{"formula": "Cs₃RbRhO₄", "sg": "#8", "case": "[010], [100] shear strain component = +3.6%", "xc": "r2SCAN", "mean distance to the nearest neighbour [Å]": 2.357, "shortest distance from Rh to its first shell of neighbours [Å]": 1.915, "longest distance from Rh to its first shell of neighbours [Å]": 1.922}
{"formula": "La₃CdO", "sg": "#221", "case": "fixed La₃ZnO cell", "xc": "r2SCAN", "mean distance to the nearest neighbour [Å]": 2.716, "mean distance from the Cd site to its 12 nearest neighbours [Å]": 3.547}
{"formula": "ScZr₂Au₃Al₃", "sg": "#38", "case": "+2% (001) biaxial strain, out-of-plane dimension fixed", "xc": "r2SCAN", "mean distance to the nearest neighbour [Å]": 2.732, "shortest distance from Zr to its first shell of neighbours [Å]": 2.908, "longest distance from Zr to its first shell of neighbours [Å]": 3.602}
{"formula": "Co₆Fe₃Al₂In", "sg": "#71", "case": "uniaxial strain ∥ [100]: -2.25%, transverse dimensions constant", "xc": "PBEsol", "mean distance to the nearest neighbour [Å]": 2.406, "shortest distance from In to its first shell of neighbours [Å]": 2.500, "longest distance from In to its first shell of neighbours [Å]": 2.874}
{"formula": "CaMgPH", "sg": "#166", "case": "+2% (0001) biaxial strain, out-of-plane dimension fixed", "xc": "HSE06", "mean distance to the nearest neighbour [Å]": 2.288, "shortest distance from P to its first shell of neighbours [Å]": 2.557, "longest distance from P to its first shell of neighbours [Å]": 2.557}
{"formula": "CaMnTeSO₈", "sg": "#156", "case": "fixed CaMgTeSO₈ cell", "xc": "r2SCAN", "mean distance to the nearest neighbour [Å]": 1.737, "mean distance from the Mn site to its 6 nearest neighbours [Å]": 2.114}
{"formula": "Sc2HfNiCu2Al3", "sg": "Amm2", "case": "+3.6% biaxial strain in the (001) plane, other dimensions held", "xc": "r2SCAN", "mean distance to the nearest neighbour [Å]": 2.623, "shortest distance from Ni to its first shell of neighbours [Å]": 2.514, "longest distance from Ni to its first shell of neighbours [Å]": 2.862}
{"formula": "full-Heusler FeCo₂Ge", "case": "+2% (001) biaxial strain, out-of-plane dimension fixed", "xc": "PBEsol", "mean distance to the nearest neighbour [Å]": 2.479, "shortest distance from Co to its first shell of neighbours [Å]": 2.479, "longest distance from Co to its first shell of neighbours [Å]": 2.479}
{"formula": "CsCuCoS2", "sg": "I-4m2", "case": "+4.5% uniaxial strain along [001], other dimensions held", "xc": "PBEsol", "mean distance to the nearest neighbour [Å]": 2.562, "shortest distance from Co to its first shell of neighbours [Å]": 2.310, "longest distance from Co to its first shell of neighbours [Å]": 2.310}
{"formula": "delafossite PdCoO2", "sg": "R-3m", "case": "+2% uniaxial strain along [0001], other dimensions held", "xc": "r2SCAN", "mean distance to the nearest neighbour [Å]": 1.937, "shortest distance from Pd to its first shell of neighbours [Å]": 2.037, "longest distance from Pd to its first shell of neighbours [Å]": 2.037}
{"formula": "La₄NiO₈", "sg": "#65", "case": "uniaxial strain ∥ [001]: +1%, transverse dimensions constant", "xc": "r2SCAN", "mean distance to the nearest neighbour [Å]": 2.093, "shortest distance from Ni to its first shell of neighbours [Å]": 1.830, "longest distance from Ni to its first shell of neighbours [Å]": 2.002}
{"formula": "aluminum monoselenide", "case": "freestanding sheet, under an in-plane biaxial strain of -2%", "xc": "r2SCAN", "mean distance to the nearest neighbour [Å]": 2.427, "height between the outermost atoms [Å]": 4.930, "shortest distance from Se to its first shell of neighbours [Å]": 2.427, "longest distance from Se to its first shell of neighbours [Å]": 2.427}
{"formula": "cadmium telluride", "case": "[001], [110] shear strain component = +4.5%", "xc": "HSE06", "mean distance to the nearest neighbour [Å]": 2.829, "shortest distance from Te to its first shell of neighbours [Å]": 2.829, "longest distance from Te to its first shell of neighbours [Å]": 2.857}
{"formula": "Cu2SiSe3", "sg": "P21/c", "case": "+1.5% biaxial strain in the (001) plane, other dimensions held", "xc": "PBEsol", "mean distance to the nearest neighbour [Å]": 2.342, "shortest distance from Si to its first shell of neighbours [Å]": 2.263, "longest distance from Si to its first shell of neighbours [Å]": 2.348}
{"formula": "La2SnBr2", "sg": "R-3m", "case": "on the lattice of La2SnI2", "xc": "HSE06+D3", "mean distance to the nearest neighbour [Å]": 3.158, "mean distance from the Br site to its 3 nearest neighbours [Å]": 3.141}
{"formula": "Sr2Nb2O7", "sg": "Cmc21", "case": "-2.4% uniaxial strain along [001], other dimensions held", "xc": "r2SCAN", "mean distance to the nearest neighbour [Å]": 2.007, "shortest distance from O to its first shell of neighbours [Å]": 1.818, "longest distance from O to its first shell of neighbours [Å]": 2.203}
{"formula": "Hf₃Ti₂In₃", "sg": "#71", "case": "[001], [100] shear strain component = +2.4%", "xc": "r2SCAN", "mean distance to the nearest neighbour [Å]": 2.957, "shortest distance from Hf to its first shell of neighbours [Å]": 2.993, "longest distance from Hf to its first shell of neighbours [Å]": 3.241}
{"formula": "copper gallium oxide", "sg": "#33", "case": "uniaxial strain ∥ [001]: -2.4%, transverse dimensions constant", "xc": "r2SCAN", "mean distance to the nearest neighbour [Å]": 1.875, "shortest distance from O to its first shell of neighbours [Å]": 1.843, "longest distance from O to its first shell of neighbours [Å]": 2.166}
{"formula": "ZrSnTe4", "sg": "Cmc21", "case": "+2.25% uniaxial strain along [010], other dimensions held", "xc": "HSE06+D3", "mean distance to the nearest neighbour [Å]": 2.816, "shortest distance from Te to its first shell of neighbours [Å]": 2.714, "longest distance from Te to its first shell of neighbours [Å]": 3.080}
{"formula": "tetragonal barium molybdate", "case": "uniaxial strain ∥ [100]: +3%, transverse dimensions constant", "xc": "HSE06", "mean distance to the nearest neighbour [Å]": 1.930, "shortest distance from Ba to its first shell of neighbours [Å]": 2.761, "longest distance from Ba to its first shell of neighbours [Å]": 2.865}
{"formula": "Rh8Cu", "sg": "I4/mmm", "case": "+3% shear strain between [001] and [100]", "xc": "r2SCAN", "mean distance to the nearest neighbour [Å]": 2.648, "shortest distance from Cu to its first shell of neighbours [Å]": 2.657, "longest distance from Cu to its first shell of neighbours [Å]": 2.724}
{"formula": "ThZrTiO₆", "sg": "#8", "case": "uniaxial strain ∥ [100]: +1.6%, transverse dimensions constant", "xc": "HSE06", "mean distance to the nearest neighbour [Å]": 2.000, "shortest distance from Th to its first shell of neighbours [Å]": 2.316, "longest distance from Th to its first shell of neighbours [Å]": 2.378}
{"formula": "In₃Se₄", "sg": "#166", "case": "uniaxial strain ∥ [1-100]: -3.6%, transverse dimensions constant", "xc": "r²SCAN+D3(BJ)", "mean distance to the nearest neighbour [Å]": 2.688, "shortest distance from In to its first shell of neighbours [Å]": 2.617, "longest distance from In to its first shell of neighbours [Å]": 2.816}
{"formula": "Ba₃Sc₂HfO₉", "sg": "#164", "case": "+1% (0001) biaxial strain, out-of-plane dimension fixed", "xc": "r2SCAN", "mean distance to the nearest neighbour [Å]": 2.262, "shortest distance from Sc to its first shell of neighbours [Å]": 2.108, "longest distance from Sc to its first shell of neighbours [Å]": 2.128}
{"formula": "Li₂MgBr₄", "sg": "#65", "case": "uniaxial strain ∥ [010]: +1.6%, transverse dimensions constant", "xc": "HSE06", "mean distance to the nearest neighbour [Å]": 2.695, "shortest distance from Br to its first shell of neighbours [Å]": 2.671, "longest distance from Br to its first shell of neighbours [Å]": 2.807}
{"formula": "CaSiF6", "sg": "R-3", "case": "+2% uniaxial strain along [0001], other dimensions held", "xc": "HSE06", "mean distance to the nearest neighbour [Å]": 1.765, "shortest distance from F to its first shell of neighbours [Å]": 1.693, "longest distance from F to its first shell of neighbours [Å]": 1.693}
{"formula": "strontium orthogermanate", "sg": "#70", "case": "uniaxial strain ∥ [100]: +1.6%, transverse dimensions constant", "xc": "r2SCAN", "mean distance to the nearest neighbour [Å]": 1.980, "shortest distance from O to its first shell of neighbours [Å]": 1.775, "longest distance from O to its first shell of neighbours [Å]": 1.775}
{"formula": "Zr₂PtSiGe", "sg": "#87", "case": "fixed Ti₂PtSiGe cell", "xc": "r2SCAN", "mean distance to the nearest neighbour [Å]": 2.452, "mean distance from the Zr site to its 15 nearest neighbours [Å]": 2.960}
{"formula": "TiSe₅", "sg": "#63", "case": "+2.4% (010) biaxial strain, out-of-plane dimension fixed", "xc": "r²SCAN+D3(BJ)", "mean distance to the nearest neighbour [Å]": 2.500, "shortest distance from Ti to its first shell of neighbours [Å]": 2.629, "longest distance from Ti to its first shell of neighbours [Å]": 2.700}
{"formula": "Ni5AgIn9", "sg": "P31m", "case": "+2% biaxial strain in the (0001) plane, other dimensions held", "xc": "r2SCAN", "mean distance to the nearest neighbour [Å]": 2.663, "shortest distance from In to its first shell of neighbours [Å]": 2.653, "longest distance from In to its first shell of neighbours [Å]": 3.375}
{"formula": "InGa₄AlN₆", "sg": "#143", "case": "uniaxial strain ∥ [0001]: -1.5%, transverse dimensions constant", "xc": "r2SCAN", "mean distance to the nearest neighbour [Å]": 1.927, "shortest distance from In to its first shell of neighbours [Å]": 2.133, "longest distance from In to its first shell of neighbours [Å]": 2.163}
{"formula": "UCu₂P₂", "sg": "#164", "case": "+2.25% (10-10) biaxial strain, out-of-plane dimension fixed", "xc": "PBEsol", "mean distance to the nearest neighbour [Å]": 2.428, "shortest distance from Cu to its first shell of neighbours [Å]": 2.341, "longest distance from Cu to its first shell of neighbours [Å]": 2.411}